Simulation summary

At the DFT-HSE06 level, the (100) surface of tetragonal ruthenium copper oxide (Ru2CuO6) (No. 136) (6.7 Å slab) shows a density of electronic states g(E) within roughly 0.2 eV on either side of the Fermi level of 0.287 states/eV per atom. According to DFT-r2SCAN, a Va_Cl (q = 0) center (site 4 of 6) in triclinic MoNCl3 (No. 2) (40 atoms per supercell) (remark: doubtful: the result may have an error that comes from the set-up or the analysis) has a maximum site-projected spin moment of 0.319 μ_B. At the DFT-HSE06 level, orthorhombic Mo3GeSi5 (No. 44) (remark: doubtful: it includes the strain energy of another functional's geometry) shows a ΔE_f of -0.48 eV per atom. At the PBEsol+DMFT level, orthorhombic intermetallic RuFeIr4(110) (No. 47) (4.4 Å slab) shows a max. long-lived d moment (PM state) of 2.204 μ_B and a largest instantaneous d-shell moment m_inst of 2.618 μ_B. According to r²SCAN+SOC, the (110) surface of orthorhombic titanium selenide (TiSe) (No. 62) (6.0 Å slab) has a WF of 3.87 eV. According to DFT-PBEsol, a Va_Bi (q = 0) center in rhombohedral Bi2AsSe (No. 166) (28 atoms per supercell) has a density of electronic states g(E) within roughly 0.4 eV on either side of the Fermi level of 0.388 states/eV per atom. According to DFT-PBEsol, a Va_Zn (q = 0) center (site 2 of 4) in trigonal ordered Mg0.5Zn0.5S0.875Se0.125 (No. 156) (48 atoms per supercell) (remark: doubtful: the moment doesn't fit the electron count, so bands are partly filled on this k-mesh) has a net magnetic moment of the simulation cell (spin only) of 1.737 μ_B and a maximum site-projected spin moment of 0.269 μ_B. At the rMS-RPBEl level, a Cd_Cu center (site 2 of 4) in monoclinic copper indium gallium selenide (Cu3In2GaSe6) (No. 5) (1 out of 6) shows a theoretical E_LUMO − E_HOMO of 0.000 eV. According to DFT-HSE06, monoclinic intermetallic Rh5Cu(110) (No. 12) (6.8 Å slab) (remark: doubtful: it includes the strain energy of another functional's geometry) has a surface energy of 2.43 J m⁻². At the optB86b-vdW level, orthorhombic intermetallic WAl3 (No. 25) shows a density of electronic states g(E) within roughly 0.4 eV on either side of the Fermi level of 0.340 states/eV per atom. According to DFT-HSE06, the (010) surface of monoclinic hafnium zirconium nitride (Hf5Zr2N2) (No. 12) (4.4 Å slab) has a theoretical band gap of 0.00 eV. According to SevenNet-0 (machine-learned potential), a Va_Mg (q = 0) center (6-fold site) in monoclinic Mg4TiSiO8 (No. 12) (28-atom cell, μ_i = μ_i(pure element)) has a formation enthalpy of 7.83 eV. According to PET-OMat-S (machine-learned potential), trigonal intermetallic Ni2Cu7(10-10) (No. 162) (3.7 Å slab) has a surface energy of 1.96 J m⁻². According to DFT-HSE06, cubic ordered Hf0.75Zr0.25CoNiZn (No. 215) has a density of electronic states g(E) within roughly 0.4 eV on either side of the Fermi level of 0.545 states/eV per atom. According to MACE-MPA-0 (machine-learned potential), tetragonal intermetallic FeCo5Pt6 (No. 123) has a K_0 of 232 GPa. According to r²SCAN+SOC, Te substituting for As (next to 1 Al and 3 Ga) in Ga2Al4N3As3 (P3m1) (1 in 9) has a density of electronic states g(E) within roughly 0.4 eV on either side of the Fermi level of 0.101 states/eV per atom. At the PBEsol+DMFT level, the (110) surface of Heusler TiCo2Al (Fm-3m) (8.1 Å film) shows a max. long-lived d moment (PM state) of 0.265 μ_B, a largest instantaneous d-shell moment m_inst of 1.607 μ_B and a mass enhancement m*/m of 1.405. According to DFT-r2SCAN, TaMoRu5Co (I4mm) has a calculated density of 12.58 g/cm3, an average nearest-neighbor distance ⟨d_NN⟩ of 2.661 Å, an a-axis length of 5.408 Å, a unit cell dimension c of 15.19 Å, an average bond length from Ta to its 12 closest atoms of 2.709 Å and an average bond length from Mo to its 12 closest atoms of 2.687 Å. According to TASK, tetragonal Ge(101) (No. 136) (9.7 Å thick hydrogen-passivated film) has an electron affinity of 2.96 eV. At the DFT-PBEsol level, orthorhombic gallium aluminum nitride (GaAl6N7) (No. 44) shows a K_0 of 200 GPa. At the DFT-r2SCAN level, an In_Ga (q = 0) center (site 3 of 5) in trigonal ordered In0.25Ga0.625Al0.125P (No. 156) (48-atom cell, μ_i = μ_i(pure element)) shows a formation enthalpy of 0.31 eV. At the DFT-PBEsol level, the (100) surface of Ag3PSe4 (Pmn21) (7.8 Å film) shows an electron affinity of 4.05 eV. According to DFT-r2SCAN, trigonal K2Pb2Ge2O7 (No. 147) has an arithmetic mean of the Voigt and Reuss shear moduli of 24.90 GPa, a polycrystalline Young's modulus (Hill) of 63.15 GPa, a C11 of 102.2 GPa, a C12 of 40.63 GPa, a C13 of 19.86 GPa and a C33 of 62.75 GPa. At the DFT-HSE06 level, a Va_Th (q = 0) center in hexagonal intermetallic ThPtIn (No. 189) (27 atoms per supercell) shows a density of electronic states g(E) within roughly 0.4 eV on either side of the Fermi level of 0.462 states/eV per atom. At the r²SCAN-L level, an Al_P (q = 0) center (site 2 of 5) in monoclinic AlB6P5As2 (No. 8) (42 atoms per supercell) shows a density of electronic states g(E) within roughly 0.4 eV on either side of the Fermi level of 0.093 states/eV per atom. At the DFT-HSE06 level, the (100) surface of tetragonal strontium tantalum oxide (Sr2TaO4) (No. 139) (4.0 Å slab) shows a density of electronic states g(E) within roughly 0.2 eV on either side of the Fermi level of 0.380 states/eV per atom. At the SevenNet-l3i5 (machine-learned potential) level, tetragonal intermetallic LaAuZn2In (No. 119) shows a lowest q = 0 optical phonon frequency ν_opt (minus sign if imaginary) of 47.88 cm^-1. According to DFT-PBEsol, the (10-11) surface of rhombohedral calcium selenide (Ca4Se3) (No. 166) (10.6 Å slab) has a WF of 3.76 eV. According to DFT-PBEsol, cubic intermetallic BaCaZnIn(110) (No. 216) (5.5 Å slab) has an average nearest-neighbor distance ⟨d_NN⟩ of 3.023 Å, a film thickness measured between the outermost atomic centers of 4.138 Å and a shortest interatomic distance of 2.899 Å. At the r²SCAN+rVV10 level, a neutral Se vacancy (site 1 of 2) in Pb8Se3Te5 (P-4m2) (32-atom cell, from the pure elements) shows a formation enthalpy of 2.76 eV. At the WC level, MnTiF6 (Fm-3m) shows a net magnetic moment μ of 0.62 Bohr magnetons per atom. At the PBEsol+DMFT level, tetragonal intermetallic Ti6Ru4CuRh (No. 139) shows a max. long-lived d moment (PM state) of 0.108 μ_B, a largest instantaneous d-shell moment m_inst of 1.591 μ_B and a mass enhancement m*/m of 1.142.